Computed values

Task: estimate the DFT-r2SCAN result for a Ga atom (bonded to 4 O at 1.80 to 1.89 Å) in low-density amorphous InGaZnO$_{4}$ (5.24 g/cm³) (defect-free, quenched sample 5) (remark: such values missed their lab check; a learned potential made the glass).
Answer: gallium-71 quadrupolar coupling C_Q -14.7 MHz and EFG tensor asymmetry 0.69